| compound | space group | system | method | remark | result |
|---|---|---|---|---|---|
| OH-terminated α-cristobalite SiO2(101) bearing 4.9 single Si–OH groups per square nanometer | - | O atom (in C3H9O3Si; bonded to H and O; accepting an H bond from O, donating an H bond to O) of the adsorbed product of the step O-SiMe3* + O3 → O-SiMe2(CH2-OOOH)* (earlier: SiMe3(NMe2) binds at O-H and loses NMe2 as HNMe2), coverage 0.61 per nm² | HSE06 ΔSCF on r2SCAN+rVV10 geometries | its lab check passed, but had no case like this; the product may have lower forms; less sure, as electrons probably drifted into a level that the hole pulls down | O 1s XPS binding energy referred to the vacuum level of the surface before adsorption and calibrated to a single measured peak 539.89 eV; O 1s core-level shift with respect to the substrate line 1.94 eV |
| indium gallium zinc oxide (InGaZnO4) | P2/m | vacancy on the Ga sublattice, Ga and Zn ordered in rows, charge 0, spin 1/2, about C1 symmetry, nucleus: O with 1 O at 1.32 Å and 2 Zn at 2.11 to 2.15 Å, 1.32 Å from the atom with the most spin | HSE06 | the state is in doubt | ¹⁷O isotropic hyperfine coupling constant -45.7 MHz; ¹⁷O axial hyperfine parameter b with A∥ = a + 2b -72.4 MHz; ¹⁷O quadrupolar coupling constant CQ -13.9 MHz; quadrupolar asymmetry parameter ηQ 0.88; atomic spin population (Voronoi partitioning) 0.408 electrons; l = 0 projected spin population in the atom's PAW sphere 0.008 electrons |